* β-Si3N4(0001) with 6.0 NH2 and 6.0 NH per nm², N atom (in C12H29N3Ta; bonded to C and Ta) of the adsorbed product of the step N-H* + Ta(NtBu)(NEt2)3 → N-Ta(NtBu)(NEt2)2* + HNEt2, coverage 0.67 per nm²: r2SCAN+rVV10 (remark: the product may have lower forms) internuclear distance of the nitrogen-carbon bond 1.45 Å, internuclear distance of the nitrogen-tantalum bond 1.80 Å, height h above the top non-H atom of the adsorbate-free slab 2.6 Å
* clean (10-10) surface of AlN, N atom (in C4H12N2Sn; bonded to 2 C and Sn) of reacted Sn(NMe2)4 (split into C4H12N2Sn (on Al and N), C2H6N (on Al and N) and C2H6N (on Al)), adsorbed at an areal density of 0.59/nm²: r2SCAN+rVV10 (remark: other products may be lower) internuclear distance of the nitrogen-carbon bond 1.44 Å, internuclear distance of the nitrogen-tin bond 2.08 Å, height h above the top non-H atom of the adsorbate-free slab 3.6 Å
* hydroxylated monoclinic HfO2 (-111) facet with 2.3 terminal OH and 2.3 μ-OH groups per nm², N atom (in C6H18N3Sn; bonded to 2 C and Sn) of the adsorbed product of the step O-H* + Sn(NMe2)4 → O-Sn(NMe2)3* + HNMe2, adsorbed at an areal density of 0.76/nm²: r2SCAN+rVV10 (remark: the product may have lower forms) internuclear distance of the nitrogen-carbon bond 1.45 Å, internuclear distance of the nitrogen-tin bond 2.05 Å, height h above the top non-H atom of the adsorbate-free slab 2.9 Å
* hydroxylated hexagonal (wurtzite) ZnO(10-10) with terminal OH at 3.0, bridging OH at 3.0 and H2O at 3.0 per nm², N atom (in C6H18HfN3; bonded to 2 C and Hf; one of 3 alike) of the adsorbed product of the step O-H* + Hf(NMe2)4 → O-Hf(NMe2)3* + HNMe2, adsorbed at an areal density of 0.75/nm²: r2SCAN+rVV10 (remark: the product may have lower forms) internuclear distance of the nitrogen-carbon bond 1.45 Å, internuclear distance of the nitrogen-hafnium bond 2.07 Å, height h above the top non-H atom of the adsorbate-free slab 2.1 Å